Calculated properties

crystal & case & theory & remark & isotropic ¹¹⁵In HFCC [MHz] & smallest-magnitude principal value of the ¹¹⁵In hyperfine tensor [MHz] & intermediate-magnitude principal value of the ¹¹⁵In hyperfine tensor [MHz] & ¹¹⁵In HFCC (largest-magnitude principal component) [MHz] \\
\hline
glassy InGaZnO4 & In atom (neighbours O at 2.13, 2.14, 2.15, 2.16 and 2.25 Å; nearest metal In at 3.18 Å; 4.89 Å from the defect) at an O vacancy with one H 2.7 Å away (charge 0; as H on metal; the missing O was bonded to 1 In, 1 Ga and 1 Zn; the metals nearest to the vacant site are In at 2.0 Å, Zn at 2.1 Å, Zn at 2.3 Å, Zn at 3.1 Å and In at 3.2 Å) & DFT (r2SCAN) & not checked against measurements; a learned potential made the glass; the structure isn't a minimum in HSE06; it may ionize in a larger cell; this method's Ga and In couplings were 30 to 70% too small in two measured radicals; the isotropic part lacks core polarization; this form is never the stable one in HSE06 & 306 & 302 & 302 & 312 \\